Simulation summary

## amorphous SiO2 with 4.1 F per nm², etch step (*O)2SiF2 + HF(g) + H2O(g) → (*O)SiF3 + *OH + H2O(g) (HF breaking the Si-O back bond, with H2O as the proton's relay; once the site has reacted with 1 HF), at the Si that starts bonded to F at 1.56, F at 1.57, O at 1.60 and O at 1.60 Å, whose 1.60 Å bond breaks, 1.45 nm² cell
r²SCAN+rVV10 results
remark: this method missed its lab check on barriers; a barrierless path may exist; a higher saddle may lie on the way; one patch of a glass that a learned potential made; one site of one small amorphous model; the saddle covers only a later part of the step; the saddle covers only part of the step; the surface is metastable, as it has a lower form
E(TS) − E(adsorbed products): 0.36 eV

## H/Ge(111) at a coverage of one H on every top-layer Ge atom, etch step (*Ge)GeF3 + HF(g) + NH3(g) → *GeH + GeF4(g) + NH3(g) (HF breaking the last Ge-Ge back bond, with NH3 as the proton's relay; once the site has reacted with 2 HF), 1.25 nm² cell
HSE06-D3(BJ)//r²SCAN+rVV10 results
remark: r2SCAN+rVV10 missed its lab check on barriers; a higher saddle may lie on the way; a lower path may exist; may include the relief of strain in an etched pit; the saddle covers only a later part of the step; the saddle covers only part of the step
E(TS) − E(adsorbed products): 0.61 eV

## bare AlN (112̄0) surface, reaction GaCl3(g) → GaCl2* + Cl* (dissociative adsorption; GaCl2 goes to the Al atom and Cl to the N atom) at two bonded surface atoms (bare Al and bare N), 1.07 nm² cell
HSE06-D3(BJ)//r²SCAN+rVV10 results
remark: r2SCAN+rVV10 missed its lab check on barriers; other bonds change too
barrier ΔE‡ to the back reaction: 0.71 eV

## missing oxygen atom near the interface of o-Hf₀.₅Zr₀.₅O₂(100) on a-SiO₂, 1.8 Å into the orthorhombic Hf0.5Zr0.5O2 from interface 1, total charge +2, reaction: H in the O vacancy + H on a nearby anion → the vacancy + H2
DFT (r2SCAN) results
remark: one path at one site in one model; may include a change elsewhere in the stack; not checked against measurements
energy of the transition state relative to the final state: 3.21 eV

## β-phase Si₃N₄(0001) with surface group densities of 6.0 nm⁻² (NH₂) and 6.0 nm⁻² (NH), reaction N-H* + VCl4 → N-VCl3* + HCl (first ligand exchange), 1.50 nm² cell
rev-vdW-DF2//r²SCAN+rVV10 results
remark: r2SCAN+rVV10 missed its lab check on barriers; a lower path may exist; other bonds change too
reverse activation barrier measured from the adsorbed final state: 1.12 eV

## near-interface V_O, SiO₂ on Si-strained Si₀.₅Ge₀.₅(001), 5.7 Å into the amorphous SiO2 from interface 1, total charge 0, reaction: Si-Si + a free H atom → Si• + H-Si, or a bridge of H
RPBE results
remark: one path at one site in one model; not checked against measurements
energy of the transition state relative to the final state: 1.06 eV

## rutile-structured GeO₂ (110) surface without adsorbates, etch step *GeCl2 + HCl(g) → *GeCl2-Cl + H (on 1 O) (HCl splitting its H-Cl bond; once the site has reacted with 2 HCl), 1.07 nm² cell
HSE06-D3(BJ)//r²SCAN+rVV10 results
remark: not checked against measurements; other bonds change too; sensitive to the slab's thickness
backward activation energy Ea,b: 1.60 eV

## amorphous InGaZnO₄ surface with an OH density of 6.9 nm⁻², reaction O-Hf(NMe2)3* + H2O → O-Hf(NMe2)2(OH)* + HNMe2 (co-reactant's ligand exchange; following O-H* + Hf(NMe2)4 → O-Hf(NMe2)3* + HNMe2; the grafted Hf is bonded to one O and one OH of the surface), 1.16 nm² cell
r²SCAN+rVV10 results
remark: this method missed its lab check on barriers; a barrierless path may exist; a higher saddle may lie on the way; one patch of a glass that a learned potential made; other bonds change too; the saddle covers only a later part of the step; the saddle covers only part of the step
reverse activation barrier measured from the adsorbed final state: 0.66 eV

## V_O near the HfO₂/Si(001) interface, 1.1 Å into the amorphous HfO2 from interface 1, the upper (001) face of Si against HfO2, total charge 0, reaction: the O vacancy + H2 → 2 H on its cations
r²SCAN+rVV10 results
remark: one path at one site in one model; the bonds that change differ from those named; more than one step, with one saddle converged; not checked against measurements
energy of the transition state relative to the final state: 1.02 eV

## chlorinated monoclinic HfO2(-111), with 9.2 Cl per nm², ligand transfer Cl* + Hacac → acac* + HCl, which hands acac to a top Hf atom (originally bonded to 4 O and 3 Cl), 1.31 nm² cell
RPBE//r²SCAN+rVV10 results
remark: r2SCAN+rVV10 missed its lab check on barriers; a far lower form of the product probably exists; a higher saddle may lie on the way; a lower path may exist; includes the strain of a crowded layer
reverse reaction barrier with the products still adsorbed: 0.78 eV

## H-terminated Si(100)-(2×1) (one H per dimer atom), etch step (*Si)2(*SiH)SiH + Br(g) → (*Si)2(*SiH)Si• + HBr(g) (Br• taking H), 1.18 nm² cell
HSE06-D3(BJ)//r²SCAN+rVV10 with a ωB97M-V cluster correction results
remark: r2SCAN+rVV10 missed its lab check on barriers; a barrierless path may exist; a lower path may exist; semilocal DFT tends to lower or remove radicals' barriers; the product is barely a minimum; the saddle may be that of another motion
E(TS) − E(adsorbed products): 0.01 eV
largest forward energy span between any two states of the reaction profile, including desorption: 0.16 eV

## Si dangling bond (three O back bonds) near the SiO₂/Si(001) interface (model 4), 3.3 Å into the amorphous SiO2 from interface 1, total charge 0, reaction: Si• + H2O → Si-OH + H
hybrid DFT (HSE06) results
remark: one path at one site in one model; the bonds that change differ from those named; a higher saddle may be missing; only one step of a longer route, starting from an intermediate; not checked against measurements
energy of the transition state relative to the final state: 0.75 eV

## oxygen vacancy near the a-SiO₂/β-Ga₂O₃(2̄01) interface, 0.4 Å into the amorphous SiO2 from interface 1, total charge +1, reaction: H in the O vacancy → the vacancy + H on a nearby anion
DFT (r2SCAN) results
remark: one path at one site in one model; an end point may not be fully relaxed; the climb out of an intermediate well exceeds this barrier; more than one step, with one saddle converged; the products have a lower arrangement; not checked against measurements
energy of the transition state relative to the final state: 0.16 eV

## otherwise uncovered (101̄0) surface of GaN, reaction Ga(CH3)3(g) + NH2* → NH(Ga(CH3)2)* + CH4(g) (exchange with a surface group; the two bonds swap partners) at a surface Ga atom, a neighbouring N bears H, 1.32 nm² cell
rev-vdW-DF2//r²SCAN+rVV10 results
remark: not checked against measurements; a higher saddle may lie on the way; the saddle covers only a later part of the step; the saddle covers only part of the step
reverse activation barrier measured from the adsorbed final state: 0.33 eV

## rutile-phase TiO₂(110) without adsorbates, reaction AlMe3 → AlMe2* + Me* (dissociative adsorption), 1.15 nm² cell
rev-vdW-DF2//r²SCAN+rVV10 results
remark: r2SCAN+rVV10 missed its lab check on barriers; a barrierless path may exist; other bonds change too; sensitive to the slab's thickness
ΔE‡_rev: 0.31 eV

## SiO₂ layer on Si₀.₇₅Ge₀.₂₅(110) strained to match silicon in-plane, Si dangling bond (backed by three Si, a centre of the Pb family) near the interface, 0.7 Å into the Si0.75Ge0.25 from interface 2, total charge 0, reaction: Si• + H2O → Si-OH + H
LC-ωPBE results
remark: one path at one site in one model; the bonds that change differ from those named; the released atom ends up bonded, not free; the products have a lower arrangement; not checked against measurements
energy of the transition state relative to the final state: 0.61 eV

## Si dangling bond back-bonded to two O and one Ge near the SiO₂/Ge(001) interface, 1.1 Å into the amorphous SiO2 from interface 2, total charge 0, reaction: Si• + HCl → Si-Cl + H
HISS results
remark: one path at one site in one model; the products have a lower arrangement; not checked against measurements
energy of the transition state relative to the final state: 0.25 eV
reaction energy ΔEr (EFS − EIS): 0.01 eV

## unsaturated bond on a Ga atom bonded to three N atoms, close to the interface of SiO₂ on the polar faces of Al₀.₂₅Ga₀.₇₅N, 0.6 Å into the Al0.25Ga0.75N from interface 1, the metal face, (0001), of Al0.25Ga0.75N against SiO2, total charge 0, reaction: among the atoms of Ga-H + HCl, a step that breaks Ga-O, Ga-H and Cl-H and forms Al-Cl and H-H
RPBE results
remark: one path at one site in one model; a more direct path may be much lower; an end point may not be fully relaxed; may include a change elsewhere in the stack; more than one step, with one saddle converged; the path dips below its end; not checked against measurements
energy of the transition state relative to the final state: 1.27 eV

## Ge DB backed by three O atoms near the Ge(110)/GeO₂ interface, 2.0 Å into the amorphous GeO2 from interface 2, total charge 0, reaction: Ge• + H2 → Ge-H + H
DFT (r2SCAN) results
remark: one path at one site in one model; an end point may not be fully relaxed; the end is hardly a minimum; not checked against measurements
energy of the transition state relative to the final state: 0.03 eV
reaction energy ΔEr (EFS − EIS): 1.20 eV

## (110) face of GaP, otherwise bare, reaction H* + H* → H2(g) (recombinative desorption) at two top atoms that face each other across a trough (Ga-H and P-H), 1.25 nm² cell
RPBE//r²SCAN+rVV10 results
remark: r2SCAN+rVV10 missed its lab check on barriers; a state may be no true minimum
E(TS) − E(adsorbed products): 0.81 eV

## non-defective Al-O bond near the Al₂O₃-on-In₀.₅Ga₀.₅As(001) interface (As-terminated), 1.0 Å into the amorphous Al2O3 from interface 1, the upper As-terminated (001) face of In0.5Ga0.5As against Al2O3, total charge 0, reaction: Al-O + HCl → Al-Cl + H-O
RPBE results
remark: one path at one site in one model; the bonds that change differ from those named; an end point may not be fully relaxed; more than one step, with one saddle converged; not checked against measurements
energy of the transition state relative to the final state: 1.80 eV

## fluorinated monoclinic ZrO₂(1̄11) carrying 18.0 F per square nanometre, etch step HF(g) → F (on 1 Zr) + H (on 1 O), with the surface's Zr-F and Zr-F formed, and O-Zr and Zr-F parted (HF splitting its H-F bond, starting over Zr and O), 1.33 nm² cell
rev-vdW-DF2//r²SCAN+rVV10 results
remark: not checked against measurements; a higher saddle may lie on the way; the saddle covers only a later part of the step; the saddle covers only part of the step; the surface is metastable, as it has a lower form
backward activation energy Ea,b: 0.19 eV

## silicon dangling bond with two Si neighbors and one O neighbor, near the interface between Si(001) and HfSiO₄, 0.7 Å into the Si from interface 1, the upper (001) face of Si against HfSiO4, total charge 0, reaction: Si• + H2O → Si-OH + H
LC-ωPBE results
remark: one path at one site in one model; the released atom ends up bonded, not free; more than one step, with one saddle converged; not checked against measurements
energy of the transition state relative to the final state: 1.33 eV

## a Si dangling bond (backed by three C) near the interface of Al2O3 on 4H-SiC(0001), 0.8 Å into the 4H-SiC from interface 1, the Si face, (0001), of 4H-SiC against Al2O3, total charge 0, reaction: Si• + NH3 → Si-NH2 + H
HISS results
remark: one path at one site in one model; an end point may not be fully relaxed; the climb out of an intermediate well exceeds this barrier; more than one step, with one saddle converged; not checked against measurements
energy of the transition state relative to the final state: 1.39 eV